Simulation summary

H-covered 4H-SiC(0001) with bilayer steps, apart from the reacting sites, reaction SiH2Cl2(g) → SiHCl2* + H* (dissociative adsorption; SiHCl2 goes to the C atom and H to the Si atom) at an atom of a step's edge and a top atom bonded to it (bare C and bare Si), 2.62 nm² simulation cell by r2SCAN+rVV10 → length of the newly formed Si-C bond in the product 1.90 Å, length of the newly formed H-Si bond in the product 1.48 Å